crystal & space group & case & theory & result & experiment \\
\hline
tetragonal SrC2 & I4/mcm, tetragonal & - & r2SCAN meta-GGA & formation enthalpy 0.1 eV per atom & SrC2 (I4/mmm): formation enthalpy -18 kcal/mol (298 K) \\
orthorhombic Sr2FeTi2N5 & Immm, orthorhombic & (105) surface & r2SCAN meta-GGA & IP 3.8 eV & - \\